Simulation summary

Within HISS, α-O (C2/m) (at 4.5 GPa) is found to have an effective mass of electrons of 1.37 m₀. CeCs$_2$I$_6$ (P$\bar{3}$m1, No. 164) was studied in hybrid DFT (HSE06), where its heat of formation equals -1.62 eV atom⁻¹. Within hybrid DFT (HSE06), MgSrO$_4$ (C2, No. 5) is found to have a mean atomic volume of 12.3 Å³ per atom. Bi$_8$PdZnRh$_2$ (Fmmm, No. 69) was studied in PET-OMAD-S (machine-learned potential), where its mean atomic volume equals 25.5 Å³ per atom. Within DFT-LDA, AgAuK$_2$Te$_2$ (C2/m, No. 12) is found to have an orientationally averaged effective hole mass (harmonic average) of 0.540 m₀. Within hybrid DFT (HSE06), hexagonal Gd$_2$O$_3$ (+0.8% biaxial strain in the (11-20) plane) is found to have a highest spin moment of any atom of 6.845 μB. Mo$_5$W$_2$Ta (P4$_2$/mmc, No. 131) was studied in PET-OMat-S (machine-learned potential), where its Voigt–Reuss–Hill shear modulus equals 115.2 GPa, its polycrystalline Young's modulus (Hill) equals 300.5 GPa, its maximum zone-centre phonon frequency ω$_{max}$ of the modelled cell equals 262.2 1/cm, its relative energy vs. I4/mmm ordering equals -0.875 meV/atom, its polycrystalline Poisson's ratio ν (Hill average) equals 0.304 and its speed of sound (longitudinal, polycrystalline) equals 5.564 km s⁻¹. CuPt$_2$Pd$_2$ (Cmcm, No. 63) was studied in DFT (PBEsol), where its frequency of the lowest Γ-point optical mode (negative values denote imaginary frequencies) equals 73.80 1/cm. Within DFT (PBEsol), TaS$_2$ (P2$_1$/c, No. 14) is found to have a DOS within ~0.4 eV of E$_F$ of 0.469 states/eV per atom. Within PET-OMat-S (machine-learned potential), Pd$_3$CoGeSi$_3$ (Pm, No. 6) is found to have a bulk modulus of 146 GPa. MoNbHf$_4$N$_6$ (Amm2, No. 38) was studied in PET-OMat-S (machine-learned potential), where its Voigt–Reuss–Hill shear modulus equals 147.1 GPa, its polycrystalline Young's modulus (Hill) equals 374.6 GPa, its polycrystalline Poisson's ratio ν (Hill average) equals 0.273, its speed of sound (longitudinal, polycrystalline) equals 6.233 km s⁻¹, its shear sound speed (polycrystalline) equals 3.482 km s⁻¹ and its θ$_D$ from elastic constants equals 515.0 K. Within DFT (r2SCAN), CoPbS$_2$ (P4/nmm, No. 129) (on the lattice of BaCoS2) is found to have a DOS within ~0.2 eV of E$_F$ of 0.775 states/eV per atom. Within rVV10, Ge$_2$C$_3$ (Imma, No. 74) is found to have a mean atomic volume of 13.0 Å³ per atom. Within rVV10, PdNb2S6 (C2/m) (at 0.5 GPa) is found to have a DOS within ~0.2 eV of E$_F$ of 0.173 states/eV per atom. NiPtSi (P4/nmm, No. 129) was studied in TPSS, where its DOS within ~0.2 eV of E$_F$ equals 0.112 states/eV per atom. Within SevenNet-0 (machine-learned potential), IrAg$_2$BaF$_8$ (P2/m, No. 10) is found to have a frequency of the lowest Γ-point optical mode (negative values denote imaginary frequencies) of 34.10 1/cm. Within SevenNet-l3i5 (machine-learned potential), OsSbP (Pmn21) is found to have a mean atomic volume of 18.2 Å³ per atom. Ga$_6$MoNb (P4/mmm, No. 123) (on the lattice of NbMoAl6) was studied in r²SCAN+rVV10, where its magnetization M equals 0.10 μ_B/atom. TiS2O6 (P-3m1) was studied in r²SCAN+D3(BJ), where its heat of formation equals -1.92 eV atom⁻¹. MoHf$_4$ (R$\bar{3}$m, No. 166) was studied in hybrid DFT (HSE06), where its mean atomic volume equals 20.8 Å³ per atom. ScHfTaO6 (P-31c) was studied in DFT (PBEsol), where its orientationally averaged effective hole mass (harmonic average) equals 1.088 m₀, its Voigt–Reuss–Hill shear modulus equals 89.38 GPa, its polycrystalline Young's modulus (Hill) equals 229.8 GPa, its elastic stiffness constant C$_{11}$ equals 358.1 GPa and its elastic stiffness constant C$_{12}$ equals 165.8 GPa. Within G0W0+BSE, PdRb$_2$H$_6$ (Fm$\bar{3}$m, No. 225) (-1% biaxial strain in the (001) plane) is found to have a binding energy of the first direct exciton of 1.336 eV and a RI at 589 nm (incl. excitons) of 1.771. K4Ca4AsP3 (I4mm) was studied in PET-OMat-S (machine-learned potential), where its mean atomic volume equals 32.3 Å³ per atom. Within DFT (PBEsol), In3Al2P2Sb3 (R3m) (+2.4% uniaxial strain along [1-100]) is found to have a mean atomic volume of 29.0 Å³ per atom. Within hybrid DFT (HSE06), CoMnP (P$\bar{6}$2m, No. 189) (remark: doubtful) is found to have a heat of formation of -0.47 eV atom⁻¹. Within DFT (r2SCAN), MoMg$_2$N$_3$ (C2/c, No. 15) is found to have a heat of formation of -0.91 eV atom⁻¹. Ni$_3$PtGe$_4$ (Pm, No. 6) was studied in MACE-MPA-0 (machine-learned potential), where its Voigt–Reuss–Hill shear modulus equals 48.56 GPa, its polycrystalline Young's modulus (Hill) equals 128.9 GPa, its polycrystalline Poisson's ratio ν (Hill average) equals 0.327, its speed of sound (longitudinal, polycrystalline) equals 4.480 km s⁻¹, its shear sound speed (polycrystalline) equals 2.270 km s⁻¹ and its θ$_D$ from elastic constants equals 310.1 K. Ti$_4$Sn$_3$SrO$_{12}$ (Amm2, No. 38) was studied in hybrid DFT (HSE06), where its computed direct gap E$_g$,dir equals 2.378 eV. CaPdPO6 (P312) (-3.6% biaxial strain in the (0001) plane) was studied in DFT (r2SCAN), where its mean atomic volume equals 11.0 Å³ per atom. Within DFT (r2SCAN), Zr2WNb2C5 (R-3m) is found to have a ρ of 8.696 g/cm^3, a mean nearest-neighbour distance of 2.248 Å, an a-axis length of 3.211 Å, a unit-cell edge length c of 78.56 Å and a mean Nb-site bond distance (CN = 6) of 2.255 Å. Within r²SCAN+D3(BJ), RnF$_3$ (P2$_1$/c, No. 14) is found to have a mean atomic volume of 19.0 Å³ per atom. Within DFT (PBEsol), MgLi2SiTe4 (I-42m, no. 121) is found to have a mean atomic volume of 29.6 Å³ per atom.